HSE06+D3(BJ) predicts that a neutral vacancy on the Se sublattice (site 4 of 4) in Pt2SSe2Te (Pm) (24-site supercell, all Δμ = 0 relative to the elemental phases) (remark: doubtful: it includes the strain energy of another functional's geometry) has a defect formation enthalpy ΔHf of 2.78 eV.
DFT (PBEsol) predicts that a neutral vacancy on the Zn sublattice in CaAg8Zn4 (C2/m) (26-site supercell, all Δμ = 0 relative to the elemental phases) has a defect formation enthalpy ΔHf of 1.00 eV.
rMS-RPBEl predicts that a neutral vacancy on the Sc sublattice (3-fold site) in Sc3C2 (P-3m1) (C-rich limit, 35-atom supercell) (remark: doubtful: it includes the strain energy of another functional's geometry) has a defect formation enthalpy ΔHf of 4.21 eV.
r2SCAN-L gives a neutral vacancy on the Pd sublattice in Pt2Pd (I4/mmm) (Pd-rich limit, 27-atom supercell) (remark: doubtful: it includes the strain energy of another functional's geometry) a defect formation enthalpy ΔHf of 0.82 eV.
hybrid DFT (HSE06) gives a neutral Nb interstitial in Ag3NbSe2Te2 (Cmm2) (32-atom cell, from the pure elements) (remark: doubtful: it includes the strain energy of another functional's geometry) a defect formation enthalpy ΔHf of 1.03 eV.
PET-MAD-S 1.6 (machine-learned potential) predicts that a neutral V-on-Si antisite in Zr2VSi2 (P4/mbm) (30-atom cell, from the pure elements) has a defect formation enthalpy ΔHf of 3.31 eV.
PET-OMat-S (machine-learned potential) predicts that a neutral vacancy on the Ga sublattice (8-fold site) in BaIn4Ga3 (P4/mmm) (32-site supercell, all Δμ = 0 relative to the elemental phases) has a defect formation enthalpy ΔHf of 0.14 eV.
rMS-RPBEl gives a neutral Mg-on-Al antisite defect in Ca3Mg2Al (P2/m) (48-site supercell, all Δμ = 0 relative to the elemental phases) (remark: doubtful: it includes the strain energy of another functional's geometry) a defect formation enthalpy ΔHf of 0.25 eV.
hybrid DFT (HSE06) predicts that a neutral vacancy on the Se sublattice (site 1 of 4) in a sheet of Sn3GeS4Se4 (36-site supercell, all Δμ = 0 relative to the elemental phases) has a defect formation enthalpy ΔHf of 1.08 eV.
DFT (PBEsol) predicts that a neutral Al-on-Ru antisite defect (next to 9 Al, 4 Cu and 1 Ru) in Ru3CuAl6 (Amm2) (30-site supercell, all Δμ = 0 relative to the elemental phases) has a defect formation enthalpy ΔHf of 1.50 eV.
DFT (PBEsol) predicts that a neutral vacancy on the O sublattice (site 2 of 3) in a sheet of copper germanate (CuGeO3) (30-site supercell, all Δμ = 0 relative to the elemental phases) (remark: not the ground state; doubtful) has a defect formation enthalpy ΔHf of 2.73 eV.
hybrid DFT (HSE06) gives a neutral vacancy on the Zr sublattice (site 3 of 8) in Zr7As4 (P-1) (Zr-rich limit, 44-atom supercell) (remark: doubtful: it includes the strain energy of another functional's geometry) a defect formation enthalpy ΔHf of 2.67 eV.
PET-OMat-S (machine-learned potential) gives a neutral Fe-on-Pt antisite in Fe4RhPt (F-43m) (24-atom cell, from the pure elements) a defect formation enthalpy ΔHf of 0.76 eV.
TM gives a neutral vacancy on the Pd sublattice (next to 2 Cu and 10 Pd) in Pd7Cu (Fm-3m) (Pd-rich limit, 32-atom supercell) (remark: doubtful: it includes the strain energy of another functional's geometry) a defect formation enthalpy ΔHf of 1.74 eV.
r2SCAN+rVV10 predicts that a neutral Tl interstitial in TlNiGaF6 (P312) (27-atom cell, from the pure elements) has a defect formation enthalpy ΔHf of 1.57 eV.
PET-OMat-S (machine-learned potential) gives a neutral vacancy on the Nb sublattice (16-fold site) in Nb4SiC2 (Cmcm) (42-site supercell, all Δμ = 0 relative to the elemental phases) a defect formation enthalpy ΔHf of 3.04 eV.